Q: What does HSE06 give for Li3InMn4Sn4 (I4mm)?
A: The enthalpy of formation is -0.12 eV/atom.

Task: estimate the HSE06 result for monoclinic ZnCd5SeS3Te2 (Cm).
Answer: enthalpy of formation -0.71 eV/atom

Q: What does RPA@r²SCAN give for rhombohedral AgRbBr2 (R-3m)?
A: The enthalpy of formation is -1.27 eV/atom.

Q: What does r²SCAN give for triclinic AlGa3In2P2As4 (P1)?
A: The enthalpy of formation is -0.45 eV/atom.

Q: What does vdW-DF-cx give for triclinic manganese orthovanadate (Mn3V2O8) (P-1) (remark: doubtful: it includes the strain energy of another functional's geometry)?
A: The enthalpy of formation is -2.09 eV/atom.

Task: estimate the MACE-MPA-0 (machine-learned potential) result for ZrNbAlC (P-3m1).
Answer: enthalpy of formation -0.61 eV/atom

Q: What does LAK give for CoNiCuAl2 (P3m1)?
A: The enthalpy of formation is -0.10 eV/atom.

Task: estimate the PBEsol result for monoclinic Cs2H2S (C2/c).
Answer: enthalpy of formation -0.66 eV/atom